Computed values

## P63/mmc Mg(0001) on Pm-3m SrHg(110), fit 2
r2SCAN+rVV10 results
work of separation (WoS): 1.26 J m⁻²
minimum distance across the interface d$_{min}$: 2.94 Å
Φ(Mg) − Φ(SrHg): 1.02 eV

## Fm-3m NaBr(100) on P-3m1 Ba3MgNb2O9(01-11)
r2SCAN+rVV10 results
work of separation (WoS): 0.977 J m⁻²
minimum distance across the interface d$_{min}$: 2.65 Å
dipole-induced potential shift at the interface: 0.712 eV

## monoclinic ZrO$_{2}$(11-1)/orthorhombic Ag$_{2}$GeS$_{3}$(100) interface
r2SCAN+rVV10 results
work of separation (WoS): 0.413 J m⁻²
minimum distance across the interface d$_{min}$: 2.38 Å
dipole-induced potential shift at the interface: -0.313 eV

## Fd-3m Ge(100) on Pn-3m SiC2N4(100), fit 2
r2SCAN+rVV10 results
work of separation (WoS): 0.606 J m⁻²
minimum distance across the interface d$_{min}$: 1.89 Å
dipole-induced potential shift at the interface: -0.563 eV